compound  case  method  remark  result
La/K co-doped perovskite SrZrO3 (1 La_Sr + 1 K_Sr per 8 f.u.)  lowest-energy configuration found, zero stress, space group Pm, pseudocubic axes a ≤ b ≤ c, single-domain response at 0 K and constant strain  DFT-LDA  not checked against measurements; the cell is polar, so this may be a frozen ferroelectric's response  permittivity between fields of ±1 MV/cm (along b) 33.9; polarization induced by 1 MV/cm (along b, in the stiffer sense) 2.91 μC/cm²; energy density stored at 1 MV/cm (along b, in the stiffer sense) 1.44 J/cm³; polarization induced by 1 MV/cm (along b, in the softer sense) 2.92 μC/cm²; energy density stored at 1 MV/cm (along b, in the softer sense) 1.46 J/cm³
In-substituted perovskite SrZrO3 (1 In_Zr + 1 H_i per 8 f.u.)  lowest-energy config. found, stress = 0, SG P1, pseudocubic a ≤ b ≤ c, single domain, 0 K, const. strain  r²SCAN+rVV10 with PBEsol's Born charges and ε∞  not checked against measurements; the cell is polar, so this may be a frozen ferroelectric's response  permittivity between fields of ±1 MV/cm (along c) 35.3; polarization induced by 1 MV/cm (along c, in the stiffer sense) 3.04 μC/cm²; energy density stored at 1 MV/cm (along c, in the stiffer sense) 1.51 J/cm³; polarization induced by 1 MV/cm (along c, in the softer sense) 3.04 μC/cm²; energy density stored at 1 MV/cm (along c, in the softer sense) 1.52 J/cm³
anatase cell of 16 TiO2 units with scandium replacing 1 of the titanium atoms and 1 Li in the interstices  lowest arrangement found in the search, no applied stress, Pmm2, undistorted-anatase axes a ≤ b, single domain at 0 K, clamped lattice  GGA-PBEsol  the same calculation in r2SCAN+rVV10 missed its lab check  permittivity between fields of ±1 MV/cm (along a) 80.2; polarization induced by 1 MV/cm (along a) 7.02 μC/cm²; energy density stored at 1 MV/cm (along a) 3.13 J/cm³
perovskite (BaTiO3)_8 containing 1 Ba-site La and 1 Ti-site Al  single quasirandom supercell, lattice fixed at its zero-stress parameters, R3m phase, a ≤ b ≤ c in pseudocubic notation, single-domain state at 0 K  DFT-LDA  the same calculation in r2SCAN+rVV10 missed its lab check; seems to include a switch that may be irreversible; the cell is polar, so this may be a frozen ferroelectric's response  permittivity between fields of ±1 MV/cm (along c) 186; polarization induced by 1 MV/cm (along c, in the stiffer sense) 8.86 μC/cm²; energy density stored at 1 MV/cm (along c, in the stiffer sense) 3.67 J/cm³; polarization induced by 1 MV/cm (along c, in the softer sense) 23.94 μC/cm²; energy density stored at 1 MV/cm (along c, in the softer sense) 5.45 J/cm³
perovskite (BaTiO3)_8 containing 1 Ba-site La and 1 Ti-site Sc  single quasirandom supercell, lattice fixed at its zero-stress parameters, R3m phase, a ≤ b ≤ c in pseudocubic notation, single-domain state at 0 K  DFT-LDA  the same calculation in r2SCAN+rVV10 missed its lab check; seems to include a switch that may be irreversible; the cell is polar, so this may be a frozen ferroelectric's response  permittivity between fields of ±1 MV/cm (along c) 226; polarization induced by 1 MV/cm (along c, in the stiffer sense) 5.38 μC/cm²; energy density stored at 1 MV/cm (along c, in the stiffer sense) 2.53 J/cm³; polarization induced by 1 MV/cm (along c, in the softer sense) 34.41 μC/cm²; energy density stored at 1 MV/cm (along c, in the softer sense) 12.02 J/cm³
Ruddlesden-Popper Sr5Ti4O13 with 1 Al for Ti and 1 Nb for Ti in 2 formula units  lowest arrangement found, stress-free, space group C2, the ideal Ruddlesden-Popper cell's axes a ≤ b, single domain at 0 K and fixed strain  GGA-PBEsol  the same calculation in r2SCAN+rVV10 missed its lab check  permittivity between fields of ±1 MV/cm (along b) 123; polarization induced by 1 MV/cm (along b) 10.78 μC/cm²; energy density stored at 1 MV/cm (along b) 4.33 J/cm³
halite-structure MgO with 1 Ge at Mg sites plus 1 Mg vacancy, 16 formula units per cell  lowest-energy arrangement found, stress-free, space group I4/mmm, pseudocubic axes with a ≤ b ≤ c, single domain at 0 K, clamped strain  r²SCAN+rVV10 with PBEsol's Born charges and ε∞  not checked against measurements; r2SCAN+rVV10 misses the rise in permittivity seen in real (Be,Mg)O films  permittivity between fields of ±1 MV/cm (along b) 10.7; polarization induced by 1 MV/cm (along b) 0.86 μC/cm²; energy density stored at 1 MV/cm (along b) 0.43 J/cm³
rock-salt MgO supercell with 2 of its 16 Mg atoms replaced by Cd  one quasi-random cell, stress-free, space group Fmmm, pseudocubic axes a ≤ b ≤ c, single domain at 0 K and fixed strain  DFT-LDA  not checked against measurements; r2SCAN+rVV10 misses the rise in permittivity seen in real (Be,Mg)O films  permittivity between fields of ±1 MV/cm (along c) 11.7; polarization induced by 1 MV/cm (along c) 0.95 μC/cm²; energy density stored at 1 MV/cm (along c) 0.47 J/cm³
Mg-substituted perovskite BaZrO3 (1 Mg on Ba sites per 8 formula units)  stress-free, space group Amm2, pseudocubic axes a ≤ b ≤ c, single domain at 0 K and fixed strain  GGA-PBEsol  not checked against measurements; the cell is polar, so this may be a frozen ferroelectric's response  permittivity between fields of ±1 MV/cm (along a) 38.2; polarization induced by 1 MV/cm (along a) 3.29 μC/cm²; energy density stored at 1 MV/cm (along a) 1.64 J/cm³
rutile TiO2/SnO2 (101) superlattice  1 and 3 cation planes in turn, stress-free, space group Pc, the ideal rutile cell's axes, single domain at 0 K and fixed strain  DFT-LDA  the same calculation in r2SCAN+rVV10 missed its lab check; undoped rutile TiO2 comes out much too soft  permittivity between fields of ±1 MV/cm (normal to the layers) 14.8; polarization induced by 1 MV/cm (normal to the layers, in the stiffer sense) 1.22 μC/cm²; energy density stored at 1 MV/cm (normal to the layers, in the stiffer sense) 0.61 J/cm³; polarization induced by 1 MV/cm (normal to the layers, in the softer sense) 1.22 μC/cm²; energy density stored at 1 MV/cm (normal to the layers, in the softer sense) 0.62 J/cm³
TiO2 in the rutile structure with Ti partially replaced by Pb and Ta (1 and 2, respectively, in 16 formula units)  most stable configuration found, fully relaxed cell, P1 symmetry, parent rutile axes a ≤ b, monodomain response at 0 K and fixed strain  r²SCAN+rVV10 with PBEsol's Born charges and ε∞  this method missed its lab check; the rutile cell can't hold a distortion that may lower it; the cell is polar, so this may be a frozen ferroelectric's response; the gap is narrow, which makes responses unsure; undoped rutile TiO2 comes out much too soft  permittivity between fields of ±1 MV/cm (along c) 276; polarization induced by 1 MV/cm (along c, in the stiffer sense) 20.73 μC/cm²; energy density stored at 1 MV/cm (along c, in the stiffer sense) 9.30 J/cm³; polarization induced by 1 MV/cm (along c, in the softer sense) 28.01 μC/cm²; energy density stored at 1 MV/cm (along c, in the softer sense) 13.80 J/cm³
rock-salt CaO supercell with 4 of its 16 Ca atoms replaced by Mg  1 SQS, σ = 0, Cm, apc ≤ bpc ≤ cpc, monodomain, 0 K, clamped lattice  r²SCAN+rVV10 with PBEsol's Born charges and ε∞  not checked against measurements  permittivity between fields of ±1 MV/cm (along c) 20.8; polarization induced by 1 MV/cm (along c, in the stiffer sense) 1.49 μC/cm²; energy density stored at 1 MV/cm (along c, in the stiffer sense) 0.73 J/cm³; polarization induced by 1 MV/cm (along c, in the softer sense) 2.01 μC/cm²; energy density stored at 1 MV/cm (along c, in the softer sense) 1.12 J/cm³
(La, Sb) co-doped anatase TiO2 (1 La_Ti + 1 Sb_Ti in 16 f.u.)  lowest-energy arrangement found, stress-free, space group Pm, axes of the ideal anatase cell with a ≤ b, single domain at 0 K, clamped strain  DFT-LDA  the same calculation in r2SCAN+rVV10 missed its lab check; functionals give different space groups; the cell is polar, so this may be a frozen ferroelectric's response  permittivity between fields of ±1 MV/cm (along b) 63.6; polarization induced by 1 MV/cm (along b) 5.55 μC/cm²; energy density stored at 1 MV/cm (along b) 2.34 J/cm³
coherent periodic TiO2/SnO2 multilayer in the anatase structure with (100)-oriented layers  2 and 1 cation planes in turn, stress-free, space group Imma, the ideal anatase cell's axes, single domain at 0 K and fixed strain  DFT-LDA  the same calculation in r2SCAN+rVV10 missed its lab check  permittivity between fields of ±1 MV/cm (normal to the layers) 33.6; polarization induced by 1 MV/cm (normal to the layers) 2.89 μC/cm²; energy density stored at 1 MV/cm (normal to the layers) 1.44 J/cm³
rock-salt MgO:(B,N) with 2 B_Mg and 2 N_O in 16 formula units  lowest arrangement found, stress-free, space group Cc, pseudocubic axes a ≤ b ≤ c, single domain at 0 K and fixed strain  GGA-PBEsol  not checked against measurements; the rock-salt cell is probably only metastable; r2SCAN+rVV10 misses the rise in permittivity seen in real (Be,Mg)O films  permittivity between fields of ±1 MV/cm (along c) 11.1; polarization induced by 1 MV/cm (along c) 0.89 μC/cm²; energy density stored at 1 MV/cm (along c) 0.45 J/cm³
rutile TiO2 with 1 V for Ti and 1 N for O in 16 formula units  lowest arrangement found, stress-free, space group Cm, the ideal rutile cell's axes a ≤ b, single domain at 0 K and fixed strain  r²SCAN+rVV10 with PBEsol's Born charges and ε∞  this method missed its lab check; the cell is polar, so this may be a frozen ferroelectric's response; undoped rutile TiO2 comes out much too soft  permittivity between fields of ±1 MV/cm (along c) 249; polarization induced by 1 MV/cm (along c, in the stiffer sense) 18.51 μC/cm²; energy density stored at 1 MV/cm (along c, in the stiffer sense) 8.08 J/cm³; polarization induced by 1 MV/cm (along c, in the softer sense) 25.40 μC/cm²; energy density stored at 1 MV/cm (along c, in the softer sense) 11.27 J/cm³
perovskite (BaTiO3)_8 containing 1 Ba-site Ca and 1 Ti-site Zr  single quasirandom supercell, lattice fixed at its zero-stress parameters, R3m phase, a ≤ b ≤ c in pseudocubic notation, single-domain state at 0 K  DFT-LDA  the same calculation in r2SCAN+rVV10 missed its lab check; the field probably drives it into or near another form; the cell is polar, so this may be a frozen ferroelectric's response  permittivity between fields of ±1 MV/cm (along c) 102; polarization induced by 1 MV/cm (along c, in the stiffer sense) 5.45 μC/cm²; energy density stored at 1 MV/cm (along c, in the stiffer sense) 2.57 J/cm³; polarization induced by 1 MV/cm (along c, in the softer sense) 12.37 μC/cm²; energy density stored at 1 MV/cm (along c, in the softer sense) 8.09 J/cm³
Ruddlesden-Popper-type Sr4Zr3O10  single-domain (001) film, 0% epitaxial strain, P21/c phase, parent Ruddlesden-Popper axes a ≤ b, T = 0 K, fixed strain  r²SCAN+rVV10 with PBEsol's Born charges and ε∞  not checked against measurements; the Ruddlesden-Popper cell can't hold tilts that may lower it  permittivity between fields of ±1 MV/cm (normal to the film) 21.0; polarization induced by 1 MV/cm (normal to the film) 1.77 μC/cm²; energy density stored at 1 MV/cm (normal to the film) 0.89 J/cm³
8-formula-unit perovskite BaZrO3 cell containing 1 Zr in place of Ba and 1 vacant Ba site  putative ground state (lowest found), stress-free, Pmm2, pseudocubic a ≤ b ≤ c, single domain at 0 K, constant-strain (clamped) response  GGA-PBEsol  not checked against measurements; the cell is polar, so this may be a frozen ferroelectric's response  permittivity between fields of ±1 MV/cm (along b) 37.9; polarization induced by 1 MV/cm (along b) 3.27 μC/cm²; energy density stored at 1 MV/cm (along b) 1.64 J/cm³
perovskite SrHfO3 with 1 In for Hf and 1 Nb for Hf in 8 formula units  lowest arrangement found, stress-free, space group P-1, pseudocubic axes a ≤ b ≤ c, single domain at 0 K and fixed strain  DFT-LDA  not checked against measurements  permittivity between fields of ±1 MV/cm (along a) 34.3; polarization induced by 1 MV/cm (along a) 2.95 μC/cm²; energy density stored at 1 MV/cm (along a) 1.46 J/cm³
In-substituted perovskite BaTiO3 (1 In_Ti + 1 H_i per 8 f.u.)  lowest-energy config. found, stress = 0, SG P1, pseudocubic a ≤ b ≤ c, single domain, 0 K, const. strain  r²SCAN+rVV10 with PBEsol's Born charges and ε∞  this method missed its lab check; seems to include a switch that may be irreversible; the cell is polar, so this may be a frozen ferroelectric's response  permittivity between fields of ±1 MV/cm (along a) 88.7; polarization induced by 1 MV/cm (along a, in the stiffer sense) 4.03 μC/cm²; energy density stored at 1 MV/cm (along a, in the stiffer sense) 1.97 J/cm³; polarization induced by 1 MV/cm (along a, in the softer sense) 11.51 μC/cm²; energy density stored at 1 MV/cm (along a, in the softer sense) 4.15 J/cm³
GdScO3 (perovskite)  -2% biaxial strain in the (110) film plane, Pnma symmetry, pseudocubic axes a ≤ b, one domain, cell shape and volume fixed, 0 K  r²SCAN+rVV10 with PBEsol's Born charges and ε∞  not checked against measurements  permittivity between fields of ±1 MV/cm (normal to the film) 21.8; polarization induced by 1 MV/cm (normal to the film) 1.84 μC/cm²; energy density stored at 1 MV/cm (normal to the film) 0.91 J/cm³
(111)-stacked superlattice of MgO and ZnO, both in the sodium chloride structure  (m, n) = (3, 1) cation planes, relaxed to stress σ = 0, SG R-3m, pc axes a ≤ b ≤ c, single domain, T = 0 K, const. strain  DFT-LDA  not checked against measurements; r2SCAN+rVV10 misses the rise in permittivity seen in real (Be,Mg)O films  permittivity between fields of ±1 MV/cm (normal to the layers) 11.2; polarization induced by 1 MV/cm (normal to the layers) 0.90 μC/cm²; energy density stored at 1 MV/cm (normal to the layers) 0.45 J/cm³
8-formula-unit perovskite CaTiO3 cell containing 1 Bi and 1 Na in place of Ca atoms  lowest-energy configuration found, zero stress, space group Pm, pseudocubic axes a ≤ b ≤ c, single-domain response at 0 K and constant strain  r²SCAN+rVV10 with PBEsol's Born charges and ε∞  this method missed its lab check; the perovskite cell's tilts and polarity may come from its cation order; the cell is polar, so this may be a frozen ferroelectric's response; r2SCAN+rVV10 overestimates undoped CaTiO3's permittivity  permittivity between fields of ±1 MV/cm (along a) 192; polarization induced by 1 MV/cm (along a) 16.89 μC/cm²; energy density stored at 1 MV/cm (along a) 6.73 J/cm³
Ruddlesden-Popper-type Ba4Zr3O10  (001) film at -2% biaxial strain, space group Cmce, the ideal Ruddlesden-Popper cell's axes a ≤ b, single domain at 0 K and fixed strain  DFT-LDA  not checked against measurements; the Ruddlesden-Popper cell can't hold tilts that may lower it  permittivity between fields of ±1 MV/cm (normal to the film) 28.9; polarization induced by 1 MV/cm (normal to the film) 2.47 μC/cm²; energy density stored at 1 MV/cm (normal to the film) 1.23 J/cm³
rutile-phase TiO2 containing 1 B in place of Ti and 1 F in place of O per 16 formula units  most stable configuration found, fully relaxed cell, P1 symmetry, parent rutile axes a ≤ b, monodomain response at 0 K and fixed strain  r²SCAN+rVV10 with PBEsol's Born charges and ε∞  this method missed its lab check; the rutile cell can't hold a distortion that may lower it; the cell is polar, so this may be a frozen ferroelectric's response; undoped rutile TiO2 comes out much too soft  permittivity between fields of ±1 MV/cm (along c) 147; polarization induced by 1 MV/cm (along c, in the stiffer sense) 12.85 μC/cm²; energy density stored at 1 MV/cm (along c, in the stiffer sense) 6.10 J/cm³; polarization induced by 1 MV/cm (along c, in the softer sense) 13.09 μC/cm²; energy density stored at 1 MV/cm (along c, in the softer sense) 6.17 J/cm³
rock-salt CaO supercell with 8 of its 16 Ca atoms replaced by Sr  single-domain crystal at 0 K modeled by one zero-stress SQS, strain held fixed, space group P1, pseudocubic lattice constants a ≤ b ≤ c  DFT-LDA  not checked against measurements  permittivity between fields of ±1 MV/cm (along a) 21.8; polarization induced by 1 MV/cm (along a) 1.84 μC/cm²; energy density stored at 1 MV/cm (along a) 0.92 J/cm³
PbTiO3 (perovskite)  P1 film in (110) orientation, epitaxial strain η = +2%, pseudocubic axes chosen so that a ≤ b, one domain, lattice vectors held fixed, T = 0 K  DFT-LDA  the same calculation in r2SCAN+rVV10 missed its lab check; the cell is polar, so this may be a frozen ferroelectric's response; one mode may be slightly unstable  permittivity between fields of ±1 MV/cm (normal to the film) 148; polarization induced by 1 MV/cm (normal to the film, in the stiffer sense) 12.84 μC/cm²; energy density stored at 1 MV/cm (normal to the film, in the stiffer sense) 6.35 J/cm³